[DFT (PBEsol)] SrZn2AgGa (I4mm): ΔH_f = -0.27 eV/atom
[r2SCAN meta-GGA] CaTi2Pt3 (P4/mmm): ΔH_f = -0.95 eV/atom
[DFT-LDA] InGa5P5Sb (P3m1): ΔH_f = -0.26 eV/atom
[WC] BaPbTe2 (R-3m) (remark: doubtful: it includes the strain energy of another functional's geometry): ΔH_f = -1.03 eV/atom
[optPBE-vdW] MgCuIn (F-43m): ΔH_f = -0.08 eV/atom
[r2SCAN meta-GGA] GaAlNP (P3m1): ΔH_f = -0.51 eV/atom
[RPA@r2SCAN] V2Ru (P-3m1): ΔH_f = -0.34 eV/atom
[TM] ZnTiIrGa (F-43m): ΔH_f = -0.55 eV/atom
[r2SCAN meta-GGA] Ru2NiCu (R-3m): ΔH_f = 0.24 eV/atom
[PET-OMat-S (machine-learned potential)] Hf3Ru2Cu (P4/mmm): ΔH_f = -0.55 eV/atom
[r2SCAN meta-GGA] Ca4PbTeSe4 (I4/m): ΔH_f = -1.90 eV/atom
[HSE06 hybrid DFT] LaAgPt2Al2 (Cccm): ΔH_f = -0.92 eV/atom
[DFT-LDA] K2CdSnO4 (I-4): ΔH_f = -1.71 eV/atom
[DFT-LDA] YCuPdIn (F-43m): ΔH_f = -0.60 eV/atom
[r2SCAN+SOC] Ta4Mo3 (P6/mmm): ΔH_f = -0.02 eV/atom
[DFT-LDA] CaInAlCl5F (P1): ΔH_f = -2.13 eV/atom